{"formula": "4H-SiC", "case": "Er on C's site, on the 2a site with 4 Si neighbours at a mean 1.89 Å", "xc": "HSE06", "minimum Er–Si interatomic distance in charge state +2 [Å]": 2.36, "magnitude of the Er displacement from its lattice site for defect charge +2 [Å]": 0.98, "minimum Er–Si interatomic distance in charge state +1 [Å]": 2.34, "magnitude of the Er displacement from its lattice site for defect charge +1 [Å]": 0.96, "minimum Er–C interatomic distance in charge state -1 [Å]": 2.41, "magnitude of the Er displacement from its lattice site for defect charge -1 [Å]": 0.94}